Computed values

1. thermal ALD of Al3Sc on Al/Sc-terminated Al3Sc(111) from ScCp3, then Al(CH3)3, then H2, doses: 10 Pa for 2 s then 100 Pa for 10 s then 100 Pa for 10 s, with 5 s purges: a mean-field microkinetic model on rev-vdW-DF2 (worse than guessing on published processes) (remark: this model missed its lab check; the precursor already loosens a ligand as it lands; the model has no sink for the precursor's carbon, so any that stays limits growth; saturation is unsure, as dense layers rebuild the surface; no growth of Al3Sc, with solid C favoured; that may be false, as this functional puts deposition too far uphill; not yet steady) net Al growth per cycle (200 °C) 0.055 atoms/nm², net Sc growth per cycle (200 °C) 0.00 atoms/nm², net Al growth per cycle (300 °C) 0.24 atoms/nm², net Sc growth per cycle (300 °C) 0.054 atoms/nm²
2. thermal ALD of Al3Ti on Al-terminated Al3Ti(110) from Ti(N(CH3)2)3Cp, then Al(CH3)3, doses: 10 Pa for 2 s then 100 Pa for 10 s, with 5 s purges: a mean-field microkinetic model on r²SCAN+rVV10//rev-vdW-DF2 (worse than guessing on published processes) (remark: this model missed its lab check; the model has no sink for the precursor's carbon, so any that stays limits growth; saturation is unsure, as dense layers rebuild the surface; no growth of Al3Ti, with solid TiC favoured; that may be false, as this functional puts deposition too far uphill) net Al growth per cycle (100 °C) 0.00 atoms/nm², net Ti growth per cycle (100 °C) 0.00 atoms/nm²
3. Ni(CH2CHCH2)2/Al(CH3)3 thermal ALD of NiAl (Ni(CH2CHCH2)2 dosed first) on Al/Ni-terminated NiAl(110), doses: 10 Pa for 2 s then 100 Pa for 10 s, with 5 s purges: a mean-field microkinetic model on rev-vdW-DF2 (worse than guessing on published processes) (remark: this model missed its lab check; growth from the precursor alone may be false; the model has no sink for the precursor's carbon, so any that stays limits growth; no growth of NiAl, with solid C favoured; that may be false, as this functional puts deposition too far uphill) net Al growth per cycle (100 °C) 0.00 atoms/nm², net Ni growth per cycle (100 °C) 0.00 atoms/nm²
4. thermal ALD of RuAl on Al-terminated RuAl(100) from Ru(C6H6)(chd), then AlH3(N(CH3)3), doses: 10 Pa for 2 s then 100 Pa for 10 s, with 5 s purges, chd: 1,3-cyclohexadiene: a mean-field microkinetic model on optB88-vdW//rev-vdW-DF2 (worse than guessing on published processes) (remark: this model missed its lab check; growth from the precursor alone may be false; the model has no sink for the precursor's carbon, so any that stays limits growth; some by-products' volatility is assumed; the cycles deposit an excess of the co-reactant's metal, off the film's composition; the co-reactant alone keeps depositing its own metal) net Al growth per cycle (400 °C) 66000 atoms/nm², net Ru growth per cycle (400 °C) 1.4 atoms/nm²
5. CoH(PF3)4/Al(CH3)3 thermal ALD of CoAl (CoH(PF3)4 dosed first) on Al/Co-terminated CoAl(110), doses: 10 Pa for 2 s then 100 Pa for 10 s, with 5 s purges: a mean-field microkinetic model on r²SCAN+rVV10//rev-vdW-DF2 (worse than guessing on published processes) (remark: this model missed its lab check; growth from the precursor alone may be false; the slab's lower magnetic state isn't used; no growth of CoAl, with solid C favoured; that may be false, as this functional puts deposition too far uphill; not yet steady) net Al growth per cycle (400 °C) -0.0083 atoms/nm², net Co growth per cycle (400 °C) 0.023 atoms/nm²
6. thermal ALD of RhAl on Al/Rh-terminated RhAl(110) from RhCp(CO)2, then AlH3(N(CH3)3), doses: 10 Pa for 2 s then 100 Pa for 10 s, with 5 s purges: a mean-field microkinetic model on optB88-vdW//rev-vdW-DF2 (worse than guessing on published processes) (remark: this model missed its lab check; the model has no sink for the precursor's carbon, so any that stays limits growth; the cycles deposit an excess of the co-reactant's metal, off the film's composition, with solid C favoured; the co-reactant alone keeps depositing its own metal) net Al growth per cycle (100 °C) 120 atoms/nm², net Rh growth per cycle (100 °C) 4.3 atoms/nm², net Al growth per cycle (200 °C) 65000 atoms/nm², net Rh growth per cycle (200 °C) 2.5 atoms/nm²
7. TiCl4/purge/Al(C2H5)3/purge thermal ALD cycle for TiAl on γ-TiAl(110) (Al-terminated), doses: 10 Pa for 2 s then 100 Pa for 10 s, with 5 s purges: a mean-field microkinetic model on RPBE//rev-vdW-DF2 (worse than guessing on published processes) (remark: this model missed its lab check; saturation is unsure, as dense layers rebuild the surface; etching, with solid TiC favoured; that may be false, as this functional puts deposition too far uphill; the amount may depend on the film's assumed reach; etching may be this functional's error) net Al growth per cycle (200 °C) -5.5 atoms/nm², net Ti growth per cycle (200 °C) -5.5 atoms/nm²
8. thermal ALD of CuAl2 on Al-terminated θ-CuAl2(001) from [CuI]3, then AlH(CH3)2, doses: 10 Pa for 2 s then 100 Pa for 10 s, with 5 s purges: a mean-field microkinetic model on r²SCAN+rVV10//rev-vdW-DF2 (worse than guessing on published processes) (remark: this model missed its lab check; growth from the precursor alone may be false; saturation is unsure, as dense layers rebuild the surface; unlimited, CVD-like growth from an endless supply of gas, off the film's composition, with solid C favoured; the co-reactant alone keeps depositing its own metal) net Al growth per cycle (400 °C) 4.8e+06 atoms/nm², net Cu growth per cycle (400 °C) 22 atoms/nm²